First-principles data

β-Ga₂O₃, Ga(2p) photoemission peak, reference: gallium, in space group 64 / r²SCAN / binding energy EB (E_VBM = 0): 1115.40 eV / XPS binding energy shift: -1.00 eV / initial-state contribution to the core-level shift: -3.22 eV / final-state contribution to the CLS: 2.22 eV
YAl₇N₈ [Cm, no. 8], Al(2p3/2) photoemission peak / HSE / binding energy EB (E_VBM = 0): 71.19 eV
AuAsO₄ [C2/c, no. 15], Au(4f7/2) photoemission peak / HSE / binding energy EB (E_VBM = 0): 83.22 eV
Sr3P2F [C2/c], P 2p3/2 core level / HSE / binding energy EB (E_VBM = 0): 126.99 eV